transition-state theory on r2SCAN+rVV10 gives an adsorbed Co monomer on Cu(111) stretched biaxially by 3% (remark: not checked against measurements; only a scale, as the barrier is under 3 kT) a rate per path of hopping in the easiest direction (25 °C) of 4e+11 s⁻¹, a rate per path of hopping in the easiest direction (100 °C) of 5.7e+11 s⁻¹, a rate per path of hopping in the easiest direction (250 °C) of 8.4e+11 s⁻¹ and a rate per path of hopping in the easiest direction (400 °C) of 1e+12 s⁻¹.